When Ba2Zn3Al [Cm] is calculated with HSE06, the N(E) within ~0.2 eV of E_F is 0.572 states/eV per atom. We ran r2SCAN on In4BAs3Sb2 [Cm] and found that its N(E) within ~0.2 eV of E_F is 0.066 states/eV per atom. We ran r2SCAN on Zr3W [Pm-3n] and found that its N(E) within ~0.2 eV of E_F is 1.578 states/eV per atom. When Mo3W5 [Cmmm] is calculated with BLYP, the N(E) within ~0.2 eV of E_F is 0.482 states/eV per atom. When Li2RuIn [F-43m] is calculated with WC, the N(E) within ~0.2 eV of E_F is 0.540 states/eV per atom and the average electron speed at the Fermi level is 4.225 10⁵ m/s. We ran HSE06 on V2MoCr [F-43m] (+1.5% biaxial strain parallel to (001)) and found that its N(E) within ~0.2 eV of E_F is 0.731 states/eV per atom, its average electron speed at the Fermi level is 5.711 10⁵ m/s, its strain energy is 6.474 meV atom⁻¹ and its mean in-plane stress σ_∥ (positive = tensile) is 5.382 GPa. We ran AM05 on In4Sn [C2/m] and found that its N(E) within ~0.2 eV of E_F is 0.433 states/eV per atom. We ran rVV10 on SnPbGe2Te6 [P312] (+1% (0001) biaxial strain, out-of-plane dimension fixed) and found that its N(E) within ~0.2 eV of E_F is 0.498 states/eV per atom, its strain energy is 1.617 meV atom⁻¹ and its mean in-plane stress σ_∥ (positive = tensile) is 0.693 GPa. When MnFe2Rh [I4/mmm] is calculated with r2SCAN (remark: doubtful: it relaxed to a cell whose proportions differ from the given one's by over 8%), the N(E) within ~0.2 eV of E_F is 0.816 states/eV per atom, the average electron speed at the Fermi level is 3.983 10⁵ m/s, the spin polarisation of the electronic states near the Fermi level is -49.42 %, the elastic constant C11 is 115.6 GPa, the elastic constant C12 is 227.1 GPa and the elastic constant C13 is 131.6 GPa. When PtPdCu2 [Fm-3m] is calculated with r2SCAN, the N(E) within ~0.2 eV of E_F is 1.118 states/eV per atom and the average electron speed at the Fermi level is 2.289 10⁵ m/s. We ran PBEsol on Hf3Zn2In [P4/mmm] and found that its N(E) within ~0.2 eV of E_F is 0.771 states/eV per atom, its Hill shear modulus is 51.86 GPa, its polycrystalline Young's modulus (Hill) is 135.2 GPa, its elastic constant C11 is 163.1 GPa, its elastic constant C12 is 90.14 GPa and its elastic constant C13 is 92.94 GPa. When Ti6C [P-31m] is calculated with MS0, the N(E) within ~0.2 eV of E_F is 0.622 states/eV per atom.